Computed values

Q: What does DFT-LDA give for monoclinic hafnia?
A: The E_f is -3.87 eV atom⁻¹.
In the lab, HfO2 (P21/c) shows a formation enthalpy of -1144.7 kJ/mol, or -3.9547 eV/atom (monoclinic, 298 K).